First-principles data

amorphous In-Zn-O with In:Zn = 1:2, Zn atom (bonded to 5 O; to 4 O without the defect; 3.73 Å from the defect) at interstitial H (charge -1; as a hydroxyl; nearest metals Zn at 2.4 Å, Zn at 2.4 Å, Zn at 2.4 Å, Zn at 2.4 Å and In at 2.5 Å)
functional: r2SCAN
remark: such values missed their lab check; a learned potential made the glass; it may ionize in a larger cell; metals trap two of the electrons, and in HSE06 such forms are almost never as stable as charge +1
C_Q (e²qQ/h) of ⁶⁷Zn: -21.4 MHz
quadrupolar asymmetry: 0.40

hydroxylated hexagonal La2O3(0001), with 10.0 OH per nm², band of the skeletal bend at La bonded to eight O (mixed with the Hf-O stretch of OH bonded to Hf and two La; bend of OH bonded to three La; one mode per cell) at the reacting site after the step O-H* + HfCl4 → O-HfCl3* + HCl, 1.2 nm² cell
functional: r²SCAN+rVV10
remark: not checked against measurements; one of several forms of this termination; the product may have lower forms
infrared intensity I⊥ (per cell, field perpendicular to the surface plane): 0.7 km/mol